First-principles data

At the hybrid DFT (HSE06) level, a (001) film of TiGe (about 9 Å thick, with Zr for the outermost Ti) shows a calculated band gap of 0.00 eV.
At the SG4 level, zinc substituting for silicon in calcium lanthanum silicide CaLa₂Si₂ [P4/mbm] (site fraction 1/12) shows a density of states within about 0.4 eV of the Fermi level of 0.660 states/eV per atom.
According to HISS, the (1 0 0) surface plane of gadolinium copper oxide GdCuO₃ [Pnma] (film 6.2 angstroms in thickness) has a net moment of 1.40 μB/atom.
According to DFT (r2SCAN), tantalum substituting for scandium in intermetallic ScZrGa₄ [Imm2] (25% Ta doping) has a lattice constant a of 3.978 Å, a lattice constant b of 6.581 Å, a lattice constant c of 7.905 Å, a mean distance from the doped site to its 10 nearest neighbours of 2.902 Å and a change in volume per atom of -1.594 %.